- AgNi₂GaF₈ (No. 65), neutral Ga_Ni, periodic cell with 24 atoms: r2SCAN calculated energy gap between occupied and unoccupied states 0.000 eV